DFT results

crystal & symmetry & case & method & remark & result & observed \\
\hline
(11$\bar{2}$0)-oriented TiBaF$_{6}$ surface & R$\bar{3}$m & 3.7 Å slab & HSE06 & - & E$_{surf}$ 0.23 J/m2 & - \\
InPdTi & P6$_{3}$/mmc & - & TASK & - & DOS within ~0.2 eV of E$_{F}$ 0.649 states/eV per atom & - \\
(10$\bar{1}$0)-oriented Al$_{3}$Pd$_{2}$RhZr$_{3}$ surface & P$\bar{6}$2m & 18.5 Å slab & PBEsol & - & E$_{surf}$ 2.10 J/m2 & - \\
RaAs3 & C2/m & K substituting for Ra, 1 in 8 & r2SCAN & - & substitution energy E$_{sub}$ 1.37 eV & - \\
SnTi$_{2}$ZrS$_{8}$ & P3m1 & neutral $\mathrm{Sn_{S}}$ defect (site 1 of 8), 36-atom cell, chemical potentials of the pure elements & r2SCAN+D3(BJ) & - & formation energy 1.73 eV & - \\
Hg3Zn4Te7 & P1 & Ga substituting for Zn (site 2 of 4), 1 in 8 & r2SCAN & doubtful & substitution energy E$_{sub}$ 1.02 eV & - \\
HfIrAl2 & Cmcm & (010) surface, 9.6 Å film & r2SCAN+SOC & doubtful: it includes the strain energy of another functional's geometry & E$_{surf}$ 1.99 J/m2 & - \\
InGa2AlAs4 & Pm & neutral Al vacancy, 32-atom cell, from the pure elements & revTPSS & doubtful: it includes the strain energy of another functional's geometry & formation energy 3.26 eV & - \\
InRh$_{2}$U$_{2}$ & P4/mbm & - & PBEsol & - & DOS within ~0.4 eV of E$_{F}$ 2.243 states/eV per atom; spin polarization ratio near the Fermi energy 49.65 %; maximum local spin moment 1.218 Bohr magnetons & - \\
(311)-oriented L12 SnPt$_{3}$ surface & - & 6.0 Å slab & PBEsol & - & E$_{surf}$ 1.77 J/m2 & - \\
RuV$_{2}$ & I4/mmm & neutral $\mathrm{B_{i}}$ defect, supercell size: 27 atoms & LDA & - & DOS within ~0.4 eV of E$_{F}$ 0.886 states/eV per atom & - \\
CdSe & Pmmn & (100) surface, 6.5 Å film & HSE06 & - & calculated direct gap E$_{g}$,dir 2.300 eV & bulk CdSe (P63mc): band gap = 1.7 eV (bulk) \\
ordered Hf$_{0.5}$Ti$_{0.5}$Zn & Fm$\bar{3}$m & - & optB86b-vdW & - & DOS within ~0.4 eV of E$_{F}$ 0.632 states/eV per atom & - \\
Cu$_{4}$PtRh & P4/mmm & - & PBEsol & - & average volume per atom 12.4 A^3/atom & - \\
(110)-oriented Al$_{5}$Rh$_{4}$Nb surface & P4/mmm & 8.3 Å slab & HISS & doubtful: the k-mesh, or the interpolation on it, may be too coarse & workfunction 4.60 eV & - \\
A15 IrTi$_{3}$ & Pm$\bar{3}$n & $\mathrm{Mo_{Ir}}$ defect, 1 in every 8 substituted & HSE06 & - & substitution energy E$_{sub}$ 3.19 eV & - \\
SnZn3S4 & P-43m & - & r2SCAN & - & average volume per atom 22.7 A^3/atom & - \\
Ir3Co & P-6m2 & (11-20) surface, 6.7 Å film & HSE06 & - & DOS within ~0.2 eV of E$_{F}$ 0.543 states/eV per atom; spin polarization ratio near the Fermi energy -2.33 %; maximum local spin moment 2.304 Bohr magnetons & - \\
GaHf$_{4}$AsN$_{2}$ & P$\bar{6}$m2 & neutral $\mathrm{Ga_{Hf}}$ defect (site 2 of 2), 32-atom cell, chemical potentials of the pure elements & PBEsol & - & formation energy 3.16 eV & - \\
In6AsSb5 & P4mm & neutral As-on-Sb antisite (site 2 of 5), 24-atom cell, from the pure elements & LDA & doubtful: it includes the strain energy of another functional's geometry & formation energy 0.16 eV & - \\
Sc4In3N7 & Imm2 & neutral N vacancy (site 1 of 7), 28-atom cell, from the pure elements & HSE06 & doubtful: it includes the strain energy of another functional's geometry & formation energy 2.51 eV & - \\
BiSnAuAg$_{4}$Sb & I2$_{1}$2$_{1}$2$_{1}$ & - & r2SCAN & - & DOS within ~0.4 eV of E$_{F}$ 0.338 states/eV per atom & - \\
(110)-oriented AlNiPt$_{2}$Co$_{2}$ surface & P4mm & 3.8 Å slab & PBEsol+DMFT & - & largest persistent d-electron local moment in the paramagnet 1.887 Bohr magnetons; largest instantaneous d-shell magnetic moment 2.010 Bohr magnetons & - \\
SnPbSeTe & Pmm2 & - & LDA & - & average volume per atom 28.8 A^3/atom & - \\